Calculated properties

harmonic transition-state theory on RPBE//rev-vdW-DF2 predicts that the reaction Ir(CH2CHCH2)2* → Ir(CH2CHCH2)(CH2CHCH)* + H* on Ir(100) has a log10 k_fwd (s⁻¹) at 200 °C of 9.8, a log10 k_fwd (s⁻¹) at 300 °C of 10.3, a log10 k_fwd (s⁻¹) at 400 °C of 10.7 and a 300 °C reverse rate constant per site at unit coverages, log10(k/s⁻¹) of 5.0.
harmonic transition-state theory on rev-vdW-DF2 predicts that the reaction Hf(CH3O)(MeCp)2(CH3)* → Hf(CH3O)(MeCp)2(CH2)* + H* on Si-terminated HfSi(210) (axes b < c < a) (remark: this method missed its lab check on barriers) has a log10 k_fwd (s⁻¹) at 200 °C of 0.8, a log10 k_fwd (s⁻¹) at 300 °C of 3.0, a log10 k_fwd (s⁻¹) at 400 °C of 4.5, a 300 °C reverse rate constant per site at unit coverages, log10(k/s⁻¹) of -1.6 and a base-10 logarithm of the reactive sticking coefficient at 300 °C of -2.4.
harmonic transition-state theory on optB88-vdW//rev-vdW-DF2 predicts that the reaction Ru(PF3)2* → Ru(PF3)* + PF3* on Ru/Si-terminated CsCl-type RuSi(110) precovered with 14.4 Si per nm² (0.97 nm² cell) (remark: the same calculation in rev-vdW-DF2 missed its lab check on clean surfaces' barriers; the surface itself rearranges; the layer rearranges into a higher form than its reference, and a lower one may exist; the barrier may be too high, as the path starts above the reactants' lowest state) has a log10 k_fwd (s⁻¹) at 200 °C of -5.3, a log10 k_fwd (s⁻¹) at 300 °C of -1.8 and a log10 k_fwd (s⁻¹) at 400 °C of 0.6.
harmonic transition-state theory on optB88-vdW//rev-vdW-DF2 predicts that the decomposition of SiH₃N(CH₃)₂* to SiH₂N(CH₃)₂* + H* over silicon-terminated tetragonal MoSi₂(112) with preadsorbed fluorine (14.5 atoms/nm²) (slab area 1.24 × 10⁻¹⁴ cm² per cell) (remark: the same calculation in rev-vdW-DF2 missed its lab check on clean surfaces' barriers; the surface itself rearranges; the layer has a lower arrangement that the search missed; the barrier may be too high, as the path starts above the reactants' lowest state; the layer rearranges into a higher form than its reference, and a lower one may exist; may include a further rebuilding of the surface; may be too fast, as any rise to the separated fragments isn't counted) has a log10 k_fwd (s⁻¹) at 200 °C of -0.6, a log10 k_fwd (s⁻¹) at 300 °C of 1.9 and a log10 k_fwd (s⁻¹) at 400 °C of 3.7.
harmonic transition-state theory on RPBE//rev-vdW-DF2 predicts that the reaction CH3CH2I* → CH2CH2I* + H* on Rh(111) precovered with 5.0 I per nm² (1.01 nm² cell) (remark: the reactant is unbound in this method, so this means little) has a log10 k_fwd (s⁻¹) at 200 °C of -4.3, a log10 k_fwd (s⁻¹) at 300 °C of -1.4 and a log10 k_fwd (s⁻¹) at 400 °C of 0.6.
harmonic transition-state theory on r2SCAN+rVV10//rev-vdW-DF2 gives the reaction Ru(C6H6)(chd)* → Ru(cyclo[CH2CHCHCHCHCH])(C6H6)* + H* on Ru(10-15) precovered with 5.9 O per nm² (1.69 nm² cell, chd: 1,3-cyclohexadiene) (remark: the same calculation in rev-vdW-DF2 missed its lab check on clean surfaces' barriers; the layer rearranges into a higher form than its reference, and a lower one may exist; an adsorbate's ring lies on the surface, and has nearly left its metal; the barrier may be far too high, as the path may not begin at the reactant's lowest pose; the search may have missed a lower arrangement of the layer; the barrier may be too low, as DFT didn't follow the whole path; may be too fast, as any rise to the separated fragments isn't counted) a log10 k_fwd (s⁻¹) at 200 °C of 8.6, a log10 k_fwd (s⁻¹) at 300 °C of 9.6 and a log10 k_fwd (s⁻¹) at 400 °C of 10.2.
harmonic transition-state theory on optB88-vdW//rev-vdW-DF2 predicts that the reaction Co(tmeda)(CH3)Cl* + H* → Co(tmeda)Cl* + CH4* on Al/Co-terminated CoAl(110) (tmeda: tetramethylethylenediamine) (remark: the same calculation in rev-vdW-DF2 missed its lab check on barriers; the path's real top is probably higher; only an estimate, as no saddle converged; further bonds break past the saddle) has a log10 of the forward rate constant in s⁻¹ at 200 °C, per site at unit coverages of 2.1, a log10 of the forward rate constant in s⁻¹ at 300 °C, per site at unit coverages of 4.3, a log10 of the forward rate constant in s⁻¹ at 400 °C, per site at unit coverages of 5.8 and a 300 °C reverse rate constant per site at unit coverages, log10(k/s⁻¹) of -3.2.
harmonic transition-state theory on rev-vdW-DF2 gives the reaction CoCl2* + Si* → CoCl* + SiCl* on Co/Si-terminated CoSi(100) precovered with 13.7 Si per nm² (slab area 1.17 × 10⁻¹⁴ cm² per cell) (remark: this method missed its lab check on clean surfaces' barriers; it may split as it lands; the surface itself rearranges; the barrier may be too high, as the path starts above the reactants' lowest state; a lower path, on which other bonds change too, may exist; the path may rise further; the barrier may be too low, as DFT didn't follow the whole path; only an estimate, as no saddle converged) a log10 of the forward rate constant in s⁻¹ at 200 °C, per site at unit coverages of 0.4, a log10 of the forward rate constant in s⁻¹ at 300 °C, per site at unit coverages of 2.7 and a log10 of the forward rate constant in s⁻¹ at 400 °C, per site at unit coverages of 4.3.
harmonic transition-state theory on rev-vdW-DF2 predicts that the reaction Al(C2H5)* + H* → Al* + C2H6* on Al/Cu-terminated θ-CuAl2(101) (remark: this method missed its lab check on barriers) has a log10 of the forward rate constant in s⁻¹ at 200 °C, per site at unit coverages of -2.9, a log10 of the forward rate constant in s⁻¹ at 300 °C, per site at unit coverages of -0.2, a log10 of the forward rate constant in s⁻¹ at 400 °C, per site at unit coverages of 1.8 and a 300 °C reverse rate constant per site at unit coverages, log10(k/s⁻¹) of -1.5.
harmonic transition-state theory on r2SCAN+rVV10//rev-vdW-DF2 predicts that the reaction Ni(CH2CHCH2)(Cp)* → Ni(Cp)* + CH2CHCH2* on Ni/Si-terminated NiSi(111) precovered with 2.6 H per nm² (slab area 1.16 × 10⁻¹⁴ cm² per cell) (remark: the same calculation in rev-vdW-DF2 missed its lab check on clean surfaces' barriers; the layer rearranges into a higher form than its reference, and a lower one may exist; the barrier may be too high, as the path starts above the reactants' lowest state; may be too fast, as any rise to the separated fragments isn't counted) has a log10 k_fwd (s⁻¹) at 200 °C of 4.8, a log10 k_fwd (s⁻¹) at 300 °C of 6.3 and a log10 k_fwd (s⁻¹) at 400 °C of 7.4.
harmonic transition-state theory on RPBE//rev-vdW-DF2 predicts that the reaction Al(C2H5)2(dmap)* → Al(C2H5)(dmap)* + C2H5* on Al-terminated NiAl(100) (dmap: 1-dimethylamino-2-propoxide) (remark: no saddle was found on the path) has a log10 k_fwd (s⁻¹) at 200 °C of 12.9, a log10 k_fwd (s⁻¹) at 300 °C of 13.0, a log10 k_fwd (s⁻¹) at 400 °C of 13.1, a 300 °C reverse rate constant per site at unit coverages, log10(k/s⁻¹) of 3.5 and a base-10 logarithm of the reactive sticking coefficient at 300 °C of -3.2.
harmonic transition-state theory on RPBE//rev-vdW-DF2 predicts that the reaction Ru(CH3CH(CH2)CH3)Cl3* → Ru(CH3C(CH2)CH3)Cl3* + H* on Al/Ru-terminated RuAl(110) (remark: close to its periodic image, so may depend on the cell's size) has a log10 k_fwd (s⁻¹) at 200 °C of 4.6, a log10 k_fwd (s⁻¹) at 300 °C of 6.1, a log10 k_fwd (s⁻¹) at 400 °C of 7.1 and a 300 °C reverse rate constant per site at unit coverages, log10(k/s⁻¹) of 6.5.
harmonic transition-state theory on RPBE//rev-vdW-DF2 gives the dissociation of adsorbed CH₃CH₂CH₂CH into adsorbed CH₃CH₂CH₂C and H on Si/Ti-terminated C54 TiSi₂(131) (a < b < c setting) a log10 k_fwd (s⁻¹) at 200 °C of 5.5, a log10 k_fwd (s⁻¹) at 300 °C of 6.8, a log10 k_fwd (s⁻¹) at 400 °C of 7.8 and a 300 °C reverse rate constant per site at unit coverages, log10(k/s⁻¹) of 10.3.
harmonic transition-state theory on rev-vdW-DF2 predicts that H₂(ad) → 2 H(ad) on Mo(110) (EtCp precoverage: 2.3 nm⁻²) (slab area 1.75 × 10⁻¹⁴ cm² per cell) (remark: this method missed its lab check on clean surfaces' barriers; an adsorbed state may be short-lived; it may split as it lands; the saddle has no imaginary mode on a rigid slab; the saddle is mainly another motion than the bond's breaking) has a log10 k_fwd (s⁻¹) at 200 °C of 12.8, a log10 k_fwd (s⁻¹) at 300 °C of 12.8 and a log10 k_fwd (s⁻¹) at 400 °C of 12.8.
harmonic transition-state theory on RPBE//rev-vdW-DF2 gives the surface reaction Ti(CH₃)Cl₃* + AlCl₃* ⟶ Ti(CH₃)Cl₂* + AlCl₄* on the Al-terminated Al₃Ti(110) slab (remark: further bonds break past the saddle) a log10 of the forward rate constant in s⁻¹ at 200 °C, per site at unit coverages of 2.5, a log10 of the forward rate constant in s⁻¹ at 300 °C, per site at unit coverages of 4.3, a log10 of the forward rate constant in s⁻¹ at 400 °C, per site at unit coverages of 5.6 and a 300 °C reverse rate constant per site at unit coverages, log10(k/s⁻¹) of 10.2.
harmonic transition-state theory on rev-vdW-DF2 gives the HCl* to Cl* + H* step over Si-terminated Mo₃Si(110) pre-covered by C at 8.9 per nm² (slab area 1.35 × 10⁻¹⁴ cm² per cell) (remark: this method missed its lab check on clean surfaces' barriers; the surface itself rearranges; may include a further rebuilding of the surface) a log10 k_fwd (s⁻¹) at 200 °C of 11.1, a log10 k_fwd (s⁻¹) at 300 °C of 11.3, a log10 k_fwd (s⁻¹) at 400 °C of 11.5 and a 300 °C reverse rate constant per site at unit coverages, log10(k/s⁻¹) of -2.4.
harmonic transition-state theory on r2SCAN+rVV10//rev-vdW-DF2 predicts that the surface reaction Hf(NH₂)I₃* + H* ⟶ Hf(NH₂)I₂* + HI* on the Hf/N-terminated HfN(100) slab (remark: the same calculation in rev-vdW-DF2 missed its lab check on barriers; freeing the products takes more than this barrier; a reactant or product has no intact minimum) has a log10 of the forward rate constant in s⁻¹ at 200 °C, per site at unit coverages of -18.2, a log10 of the forward rate constant in s⁻¹ at 300 °C, per site at unit coverages of -12.6 and a log10 of the forward rate constant in s⁻¹ at 400 °C, per site at unit coverages of -8.7.
harmonic transition-state theory on rev-vdW-DF2 predicts that SiH₄* → SiH₃* + H* on Br-precovered, Si-terminated NbSi₂(101̄2) (6.5 Br/nm²) (slab area 1.53 × 10⁻¹⁴ cm² per cell) (remark: this method missed its lab check on clean surfaces' barriers; the surface itself rearranges) has a log10 k_fwd (s⁻¹) at 200 °C of 4.4, a log10 k_fwd (s⁻¹) at 300 °C of 5.4, a log10 k_fwd (s⁻¹) at 400 °C of 6.1, a 300 °C reverse rate constant per site at unit coverages, log10(k/s⁻¹) of 5.7 and a base-10 logarithm of the reaction probability per incident gas molecule at 300 °C, if not blocked by the layer of -6.8.
harmonic transition-state theory on optB88-vdW//rev-vdW-DF2 predicts that the reaction Pt(PF3)2* → Pt(PF3)* + PF3* on Si-terminated PtSi(011) (axes b < a < c) precovered with 10.1 Si per nm² (slab area 1.58 × 10⁻¹⁴ cm² per cell) (remark: the same calculation in rev-vdW-DF2 missed its lab check on clean surfaces' barriers) has a log10 k_fwd (s⁻¹) at 200 °C of 9.1, a log10 k_fwd (s⁻¹) at 300 °C of 9.9, a log10 k_fwd (s⁻¹) at 400 °C of 10.4 and a 300 °C reverse rate constant per site at unit coverages, log10(k/s⁻¹) of 9.8.
harmonic transition-state theory on rev-vdW-DF2 predicts that the reaction Al(N(CH3)2)(Cp)* → Al(Cp)* + N(CH3)2* on Al-terminated D023-ZrAl3(110) (remark: this method missed its lab check on barriers) has a log10 k_fwd (s⁻¹) at 200 °C of 5.3, a log10 k_fwd (s⁻¹) at 300 °C of 6.8, a log10 k_fwd (s⁻¹) at 400 °C of 7.8 and a 300 °C reverse rate constant per site at unit coverages, log10(k/s⁻¹) of 5.3.
harmonic transition-state theory on r2SCAN+rVV10//rev-vdW-DF2 gives the reaction Al(CH3CH(CH2)CH3)(Cp)* → Al(CH3CH(CH2)CH3)* + (Cp)* on Al/Cu-terminated η2-CuAl(001) (axes b < c < a) (remark: the same calculation in rev-vdW-DF2 missed its lab check on barriers) a log10 k_fwd (s⁻¹) at 200 °C of 9.0, a log10 k_fwd (s⁻¹) at 300 °C of 9.3, a log10 k_fwd (s⁻¹) at 400 °C of 9.6 and a 300 °C reverse rate constant per site at unit coverages, log10(k/s⁻¹) of 7.5.
harmonic transition-state theory on RPBE//rev-vdW-DF2 predicts that SiH₂Cl₂(ads) → SiHCl₂(ads) + H(ads) on NiSi₂(111) (Si termination, Si precoverage 15.6 nm⁻²) (slab area 1.15 × 10⁻¹⁴ cm² per cell) (remark: the reactant is unbound in this method, so this means little) has a log10 k_fwd (s⁻¹) at 200 °C of 2.8, a log10 k_fwd (s⁻¹) at 300 °C of 4.5 and a log10 k_fwd (s⁻¹) at 400 °C of 5.6.
harmonic transition-state theory on r2SCAN+rVV10//rev-vdW-DF2 predicts that C₂H₅(a) → CH₃(a) + CH₂(a), CoSi₂(110), Co/Si termination (remark: the same calculation in rev-vdW-DF2 missed its lab check on barriers) has a log10 k_fwd (s⁻¹) at 200 °C of -1.8, a log10 k_fwd (s⁻¹) at 300 °C of 0.8, a log10 k_fwd (s⁻¹) at 400 °C of 2.6 and a 300 °C reverse rate constant per site at unit coverages, log10(k/s⁻¹) of -3.1.
harmonic transition-state theory on rev-vdW-DF2 predicts that the reaction IrCl3* + Si* → IrCl2* + SiCl* on Si-terminated IrSi(011) (axes b < a < c) precovered with 7.6 Si per nm² (slab area 1.57 × 10⁻¹⁴ cm² per cell) (remark: this method missed its lab check on clean surfaces' barriers; an adsorbed state may be short-lived; it may split as it lands; the surface itself rearranges; may be too fast, as any rise to the separated fragments isn't counted) has a log10 of the forward rate constant in s⁻¹ at 200 °C, per site at unit coverages of 3.3, a log10 of the forward rate constant in s⁻¹ at 300 °C, per site at unit coverages of 5.0 and a log10 of the forward rate constant in s⁻¹ at 400 °C, per site at unit coverages of 6.2.